Calculations on gaseous Si(vinyl)F3 (name: trifluoro(vinyl)silane) with G0W0@ωB97X-D3(BJ)//ωB97X-D3(BJ) yield a vertical ionization energy from occupied level 7 (counted from the HOMO, degenerate levels as one) of 16.7 eV, a vertical ionization energy from occupied level 8 (counted from the HOMO, degenerate levels as one) of 17.7 eV, a vertical ionization energy from occupied level 9 (counted from the HOMO, degenerate levels as one) of 18.2 eV, a vertical ionization energy from occupied level 10 (counted from the HOMO, degenerate levels as one) of 18.2 eV and a vertical ionization energy from occupied level 11 (counted from the HOMO, degenerate levels as one) of 19.7 eV.

With G0W0@ωB97X-D3(BJ)//ωB97X-D3(BJ), we obtain for gaseous CoOBr (name: bromooxocobalt) (remark: not checked against measurements) a vertical ionization energy from occupied level 7 (counted from the HOMO, degenerate levels as one) of 12.5 eV, a vertical ionization energy from occupied level 8 (counted from the HOMO, degenerate levels as one) of 12.6 eV, a vertical ionization energy from occupied level 9 (counted from the HOMO, degenerate levels as one) of 13.9 eV, a vertical ionization energy from occupied level 10 (counted from the HOMO, degenerate levels as one) of 14.4 eV, a vertical ionization energy from occupied level 11 (counted from the HOMO, degenerate levels as one) of 15.4 eV and a vertical ionization energy from occupied level 12 (counted from the HOMO, degenerate levels as one) of 15.9 eV.